Computed values

r2SCAN predicts that RhIrPt2 (space group P4/nmm, no. 129) has an unscreened intraband plasma energy of 6.86 eV, a minimum unscreened ħω_p over polarizations of 5.70 eV, a −ε_1/ε_2 at 633 nm of 0.97, a total solar absorptance of an opaque surface of 18 %, a luminous transmittance of a 10 nm thick film of 12 % and a spectral width of the indefinite-permittivity range of 0.00 eV. r2SCAN predicts that La3AgSn3 (space group C2/m, no. 12) has a C44 of 47.0 GPa, a C55 of 25.3 GPa, a C66 of 34.2 GPa, a C15 of -2.6 GPa, a C25 of 3.6 GPa and a C35 of 2.0 GPa. r²SCAN+rVV10 predicts that C12H20CuN10O6 (space group P-1, no. 2) has a computed smallest direct band-gap energy E_g,dir of 2.28 eV. r2SCAN gives Ag7Ge (space group Fm-3m, no. 225) an Ag 4d partial density of states at the Fermi level per eV per Ag atom of 0.044, a Ge 4s partial density of states at the Fermi level per eV per Ge atom of 0.084 and a Ge 4p partial density of states at the Fermi level per eV per Ge atom of 0.57. r²SCAN+rVV10 gives K3In5Se8 (space group P422) an average Bader volume per K atom of 20.1 Å^3, an average Bader volume per In atom of 21.2 Å^3 and an average Bader volume per Se atom of 34.6 Å^3. r²SCAN+U gives Cs2CrCl5·4H2O (space group C2/c, no. 15) a magnitude of the Cr quadrupole coupling constant of 4.08 MHz and a max. NQR freq. (Cr) of 2.29 MHz. r²SCAN+rVV10 gives CaAc2InN (space group P4/mmm, no. 123) an Ac 6d orbital occupancy per atom of 1.9, an occupied Ac 6d band centre relative to E_F of -1.88 eV, an Ac 5f orbital occupancy per atom of 0.3, an occupied Ac 5f band centre relative to E_F of -2.01 eV, an In 5s orbital occupancy per atom of 1.2 and an occupied In 5s band centre relative to E_F of -5.10 eV. r2SCAN predicts that Ti2NbGe2 (space group P4/mbm) has an EFG V_zz (Ti) of -1.83 ×10²¹ V/m², an asymmetry parameter η of the Ti EFG tensor of 0.25, a magnitude of the Ti quadrupole coupling constant of 10.9 MHz, a max. NQR freq. (Ti) of 2.33 MHz, an EFG V_zz (Nb) of -1.33 ×10²¹ V/m² and an asymmetry parameter η of the Nb EFG tensor of 0.00. r2SCAN gives MgZrIrGa (space group F-43m, no. 216) a NN Mg–Ga separation of 2.80 Å, a NN Mg–Ir separation of 2.80 Å and a NN Zr–Ir separation of 2.80 Å. r2SCAN gives Mn5ON4 (space group Immm) a Mn 3d partial density of states at the Fermi level per eV per Mn atom of 0.38, an O 2p partial density of states at the Fermi level per eV per O atom of 0.16 and a N 2p partial density of states at the Fermi level per eV per N atom of 0.22. r2SCAN predicts that cesium hexafluorobismuthate (space group R-3, no. 148) has an EFG V_zz (Cs) of 5.20 ×10²¹ V/m², an asymmetry parameter η of the Cs EFG tensor of 0.00, a magnitude of the Cs quadrupole coupling constant of 0.431 MHz, a max. NQR freq. (Cs) of 0.092 MHz, an EFG V_zz (Bi) of -5.26 ×10²¹ V/m² and an asymmetry parameter η of the Bi EFG tensor of 0.00. r²SCAN+rVV10 gives C6H11N3O6 (space group P-1, no. 2) a C 2p orbital occupancy per atom of 2.7, an occupied C 2p band center relative to the valence band maximum of -5.42 eV, a H 1s orbital occupancy per atom of 0.6, an occupied H 1s band center relative to the valence band maximum of -5.87 eV, an O 2p orbital occupancy per atom of 4.7 and an occupied O 2p band center relative to the valence band maximum of -3.53 eV. r2SCAN predicts that Ti5Al2C2N (space group R-3m) has a lightness (L*) of 75, a CIELAB a* of -1, a b* coordinate in CIELAB colour space of 0.00 and a C*_ab of 1. r2SCAN gives NiPTe (space group Pmn21, no. 31) a total DOS at the Fermi energy calculated with SOC of 0.54 per eV per atom. r2SCAN predicts that HfNb2Be9 (space group R-3m, no. 166) has an ε″ (interband, 0.5 eV) of 81, an ε″ (interband, 0.75 eV) of 48, an ε″ (interband, 1 eV) of 40, an ε″ (interband, 1.25 eV) of 35, an ε″ (interband, 1.5 eV) of 29 and an ε″ (interband, 2 eV) of 19. r2SCAN gives MgFe2Rh4Al (space group P4/mmm, no. 123) an ε″ (interband, 3 eV) of 20 and an ε″ (interband, 5 eV) of 5.7.